## MgGeO₃ (P2₁/m)
rev-vdW-DF2 results
minimum pair distance r_min around Mg sites: 1.978 Å